Within MACE-MPA-0 (machine-learned potential), Al3Co6TaTi2 (space group Pmm2, no. 25) ((001) in-plane biaxial strain of +1.5%, no out-of-plane cell relaxation) is found to have an energy relative to the unstrained cell of 6.878 meV/atom and a mean in-plane stress, positive in tension of 5.491 GPa. GeSi5 (space group C2/m) (-4.5% uniaxial strain along [010], other dimensions held) was studied in GFN1-xTB (tight binding), where its energy relative to the unstrained cell equals 22.61 meV/atom and its uniaxial stress, positive in tension equals -7.483 GPa.